First-principles data

formula, space group, case, functional, remark, result, experiment
monoclinic PdGeS3, "C2/m, #12", -, SCAN, -, onset energy of strong light absorption (abs. coeff. 10/μm) 2.234 eV; reflectance at 589 nm 31.92 %; index of refraction at 589 nm 3.571; k at 589 nm 0.292; index of refraction at 193 nm 2.206; k at 193 nm 1.509, -
hexagonal calcium bismuth hafnium oxide CaBi2HfO6, "P-6m2, #187", -, mBEEF, -, onset energy of strong light absorption (abs. coeff. 10/μm) 3.038 eV; reflectance at 589 nm 19.02 %; index of refraction at 589 nm 2.545; k at 589 nm 0.060; index of refraction at 193 nm 1.893; k at 193 nm 1.453, -
tetragonal ordered Si0.5Ge0.5, "P-4m2, #115", "biaxially strained by +1.5% in the (100) plane, cell otherwise fixed", B3LYP, -, onset energy of strong light absorption (abs. coeff. 10/μm) 3.057 eV; reflectance at 589 nm 32.84 %; index of refraction at 589 nm 3.684; k at 589 nm 0.027; index of refraction at 193 nm 1.812; k at 193 nm 3.329, -
trigonal HgCd5SSe5, "P3m1, #156", -, PBE0, -, onset energy of strong light absorption (abs. coeff. 10/μm) 3.031 eV; reflectance at 589 nm 22.07 %; index of refraction at 589 nm 2.747; k at 589 nm 0.242; index of refraction at 193 nm 2.223; k at 193 nm 1.408, -
beta-SnS, Cmcm, -, rev-vdW-DF2, -, onset energy of strong light absorption (abs. coeff. 10/μm) 1.281 eV; reflectance at 589 nm 54.96 %; index of refraction at 589 nm 5.268; k at 589 nm 2.739; index of refraction at 193 nm 0.944; k at 193 nm 1.998, "SnS (orthorhombic): refractive index 3.6 (single crystal, infrared, extrapolated to zero wavelength, excluding lattice and free-carrier parts, infrared reflection)"
monoclinic Ba2SbAsO6, "Cm, #8", -, HSE, -, onset energy of strong light absorption (abs. coeff. 10/μm) 2.377 eV; reflectance at 589 nm 18.46 %; index of refraction at 589 nm 2.402; k at 589 nm 0.459; index of refraction at 193 nm 2.098; k at 193 nm 0.504, -
hexagonal Cd3S2Se, "P6_3mc, #186", at p = 2 GPa, r²SCAN, -, onset energy of strong light absorption (abs. coeff. 10/μm) 3.155 eV; reflectance at 589 nm 19.40 %; index of refraction at 589 nm 2.558; k at 589 nm 0.187; index of refraction at 193 nm 2.316; k at 193 nm 1.362, -
triclinic Au2BaSiS3Se, "P1, #1", -, GGA-PBEsol, -, onset energy of strong light absorption (abs. coeff. 10/μm) 2.398 eV; reflectance at 589 nm 29.03 %; index of refraction at 589 nm 3.324; k at 589 nm 0.192; index of refraction at 193 nm 1.926; k at 193 nm 1.872, -
La2Hf2O5Se2, I4/mmm, -, B3PW91, -, onset energy of strong light absorption (abs. coeff. 10/μm) 4.716 eV; reflectance at 589 nm 15.17 %; index of refraction at 589 nm 2.276; k at 589 nm 0.000; index of refraction at 193 nm 2.737; k at 193 nm 0.916, -
monoclinic barium bismuth tantalum oxide Ba2BiTaO6, "C2/m, #12", uniaxial strain ε = -0.75% along [001], r²SCAN, -, onset energy of strong light absorption (abs. coeff. 10/μm) 3.615 eV; reflectance at 589 nm 16.66 %; index of refraction at 589 nm 2.379; k at 589 nm 0.000; index of refraction at 193 nm 1.896; k at 193 nm 1.521, -
monoclinic NbInP2O8, "C2/m, #12", at p = 9 GPa, HSE, -, onset energy of strong light absorption (abs. coeff. 10/μm) 1.807 eV; reflectance at 589 nm 21.84 %; index of refraction at 589 nm 1.891; k at 589 nm 1.149; index of refraction at 193 nm 1.872; k at 193 nm 1.036, -
rhombohedral Na3Ag3Bi2 intermetallic, "R-3m, #166", -, r²SCAN, -, onset energy of strong light absorption (abs. coeff. 10/μm) 1.061 eV; reflectance at 589 nm 56.19 %; index of refraction at 589 nm 3.680; k at 589 nm 3.420; index of refraction at 193 nm 0.864; k at 193 nm 1.569, -
TiS2O6, P-3m1, -, DD-RSH-CAM, -, onset energy of strong light absorption (abs. coeff. 10/μm) 5.080 eV; reflectance at 589 nm 10.56 %; index of refraction at 589 nm 1.963; k at 589 nm 0.000; index of refraction at 193 nm 2.736; k at 193 nm 0.959, -
antifluorite K2ReCl6, Fm-3m, -, GW (G0W0 from r2SCAN), not the ground state, onset energy of strong light absorption (abs. coeff. 10/μm) 5.340 eV; reflectance at 589 nm 8.055 %; index of refraction at 589 nm 1.792; k at 589 nm 0.000; index of refraction at 193 nm 1.709; k at 193 nm 0.371, -
trigonal calcium tin telluride CaSn2Te3, "P-3m1, #164", -, HSE, -, onset energy of strong light absorption (abs. coeff. 10/μm) 1.731 eV; reflectance at 589 nm 50.25 %; index of refraction at 589 nm 5.594; k at 589 nm 1.223; index of refraction at 193 nm 0.930; k at 193 nm 1.645, -
orthorhombic aluminium tetraoxycarbide, "Cmc2_1, #36", "[010], [100] shear strain component = +4.5%", MGGAC, -, onset energy of strong light absorption (abs. coeff. 10/μm) 5.978 eV; reflectance at 589 nm 7.503 %; index of refraction at 589 nm 1.754; k at 589 nm 0.000; index of refraction at 193 nm 2.189; k at 193 nm 0.242, "unstrained Al4CO4 (orthorhombic): refractive index 1.985 (at 589 nm, least principal value)"
tetragonal ordered PbZnSe0.5Te1.5, "P-4m2, #115", in the Cd2Zn2SeTe3 lattice, PBEsol0, -, onset energy of strong light absorption (abs. coeff. 10/μm) 2.369 eV; reflectance at 589 nm 31.44 %; index of refraction at 589 nm 3.547; k at 589 nm 0.139; index of refraction at 193 nm 2.024; k at 193 nm 2.573, -
trigonal Sr2TeI2, "P-3m1, #164", -, r2SCAN+rVV10, -, onset energy of strong light absorption (abs. coeff. 10/μm) 3.669 eV; reflectance at 589 nm 13.94 %; index of refraction at 589 nm 2.192; k at 589 nm 0.000; index of refraction at 193 nm 2.233; k at 193 nm 1.699, -
tetragonal copper mercury tin sulfide Cu2HgSnS4, "I-42m, #121", at p = 8 GPa, GW (G0W0 from HSE06), -, onset energy of strong light absorption (abs. coeff. 10/μm) 1.960 eV; reflectance at 589 nm 29.42 %; index of refraction at 589 nm 3.255; k at 589 nm 0.584; index of refraction at 193 nm 2.266; k at 193 nm 1.709, -
monoclinic PdTeO3, "P2_1/m, #11", "biaxially strained by +2% in the (001) plane, cell otherwise fixed", evGW0@PBEsol, -, onset energy of strong light absorption (abs. coeff. 10/μm) 2.996 eV; reflectance at 589 nm 17.68 %; index of refraction at 589 nm 2.451; k at 589 nm 0.002; index of refraction at 193 nm 2.183; k at 193 nm 1.191, -
fcc argon, "Fm-3m, #225", -, rVV10, -, onset energy of strong light absorption (abs. coeff. 10/μm) 8.966 eV; reflectance at 589 nm 3.247 %; index of refraction at 589 nm 1.440; k at 589 nm 0.000; index of refraction at 193 nm 1.534; k at 193 nm 0.000, "refractive index 1.291 (solid, at 589 nm, 20 K)"
rhombohedral Sc6TeO12, "R-3, #148", at p = 12 GPa, TM, -, onset energy of strong light absorption (abs. coeff. 10/μm) 5.034 eV; reflectance at 589 nm 14.21 %; index of refraction at 589 nm 2.210; k at 589 nm 0.000; index of refraction at 193 nm 2.856; k at 193 nm 1.040, -
triclinic Sc2BaTe4O12, "P-1, #2", -, r²SCAN, -, onset energy of strong light absorption (abs. coeff. 10/μm) 4.179 eV; reflectance at 589 nm 11.78 %; index of refraction at 589 nm 2.045; k at 589 nm 0.000; index of refraction at 193 nm 2.263; k at 193 nm 1.213, -
rhombohedral sodium beryllium zinc phosphide NaBe2Zn2P3, "R3m, #160", R3m atomic arrangement with 67% mixed pairs, PBE0-1/3, -, onset energy of strong light absorption (abs. coeff. 10/μm) 3.837 eV; reflectance at 589 nm 22.54 %; index of refraction at 589 nm 2.808; k at 589 nm 0.000; index of refraction at 193 nm 3.338; k at 193 nm 2.547, -
tetragonal silver lithium titanium sulfide Ag2Li2TiS4, "I-42m, #121", uniaxial strain ε = +1% along [001], PBE0, -, onset energy of strong light absorption (abs. coeff. 10/μm) 4.007 eV; reflectance at 589 nm 16.14 %; index of refraction at 589 nm 2.343; k at 589 nm 0.000; index of refraction at 193 nm 1.360; k at 193 nm 1.221, -
α-silver aluminium oxide, -, uniaxial strain ε = -1.5% along [11-20], GGA-PBEsol, -, onset energy of strong light absorption (abs. coeff. 10/μm) 2.856 eV; reflectance at 589 nm 21.77 %; index of refraction at 589 nm 2.750; k at 589 nm 0.000; index of refraction at 193 nm 0.925; k at 193 nm 0.874, -
Mg3Al2P4, C2/c, at 3 GPa, HSE, -, onset energy of strong light absorption (abs. coeff. 10/μm) 3.416 eV; reflectance at 589 nm 25.84 %; index of refraction at 589 nm 3.068; k at 589 nm 0.000; index of refraction at 193 nm 1.938; k at 193 nm 2.916, -
orthorhombic selenious anhydride, "Pmc2_1, #26", +1.5% biaxial strain parallel to (100), PBE0, -, onset energy of strong light absorption (abs. coeff. 10/μm) 6.380 eV; reflectance at 589 nm 10.18 %; index of refraction at 589 nm 1.937; k at 589 nm 0.000; index of refraction at 193 nm 3.056; k at 193 nm 0.204, unstrained SeO2 (P42/mbc): refractive index 1.76 (at 589 nm)
trigonal strontium bismuth oxide SrBi2O6, "P-31m, #162", -, r²SCAN, -, onset energy of strong light absorption (abs. coeff. 10/μm) 2.829 eV; reflectance at 589 nm 16.16 %; index of refraction at 589 nm 2.342; index of refraction at 193 nm 2.130; k at 193 nm 0.589, -
monoclinic auric chloride, "P2_1/c, #14", "[001], [010] shear strain component = +3%", evGW@r2SCAN, -, onset energy of strong light absorption (abs. coeff. 10/μm) 4.260 eV; reflectance at 589 nm 12.09 %; index of refraction at 589 nm 2.066; k at 589 nm 0.000; index of refraction at 193 nm 2.856; k at 193 nm 0.904, -
cubic lead zinc sulfide Pb3ZnS4, "P-43m, #215", -, HSEsol, -, onset energy of strong light absorption (abs. coeff. 10/μm) 2.270 eV; reflectance at 589 nm 28.31 %; index of refraction at 589 nm 3.270; k at 589 nm 0.109; index of refraction at 193 nm 1.318; k at 193 nm 1.820, -
MgPb3S3Se, R3m, +1.5% biaxial strain in the (0001) plane, GGA-PBEsol, -, onset energy of strong light absorption (abs. coeff. 10/μm) 1.912 eV; reflectance at 589 nm 47.41 %; index of refraction at 589 nm 5.284; k at 589 nm 0.840; index of refraction at 193 nm 1.280; k at 193 nm 1.636, -